| crystal | symmetry | theory | bulk modulus K [GPa] |
|---|---|---|---|
| Sr2SI2 | No. 164 | rev-vdW-DF2 | 19 |
| Lu2C | No. 166 | DFT-PBEsol | 74 |